Simulation summary

Task: estimate the PBE+D3(BJ) result for trigonal TiS₂ in P-3m1.
Answer: ρ_calc 3.450 g/cc, average nearest-neighbor distance 2.409 Å, a 3.359 Å, lattice parameter c 5.518 Å and ⟨dNN⟩ (Ti site, 6-fold coordination) 2.409 Å
Measurements on it find a density of 3.22 g/cm³ (hexagonal) and a = 3.408, c = 5.701 Å (CdI2 type).

Q: What does PBE give for cubic Yb in Fm-3m (remark: doubtful)?
A: The ρ_calc is 8.291 g/cc, the average nearest-neighbor distance is 3.660 Å, the a is 5.176 Å and the shortest Yb nearest-neighbor distance is 3.660 Å.
As measured, it has a = 5.46 Å (fcc, 298 K). As measured, Yb (fcc, Fm-3m) has a density of 6.97 g/cm³ (298 K).

Task: estimate the PBE result for tetragonal Ba₂HfMnO₆ in P4/mmm (remark: not the ground state).
Answer: ρ_calc 7.449 g/cc, average nearest-neighbor distance 2.158 Å, a 5.702 Å, lattice parameter c 4.142 Å and ⟨dNN⟩ (Hf site, 6-fold coordination) 2.090 Å

Task: estimate the PBEsol result for cubic Au₄AsF in P-43m.
Answer: ρ_calc 10.40 g/cc, average nearest-neighbor distance 2.215 Å, a 5.203 Å and ⟨dNN⟩ (As site, 4-fold coordination) 2.310 Å